{"formula": "rutile SnO2", "sg": "P42/mnm", "case": "As on O's site, charge +3, As relaxed off the site, like an interstitial beside a vacancy, no free-carrier scattering, averaged over directions", "xc": "r2SCAN + T-matrix and Boltzmann transport", "remark": "this method missed its lab check on dopants that give free carriers; the defect's scattering is probably a little low", "defect density required to reduce the lattice thermal conductivity by 10% at 300 K [cm⁻³]": 5.7e+18, "defect density required to reduce the lattice thermal conductivity by 50% at 300 K [cm⁻³]": 7.7e+19}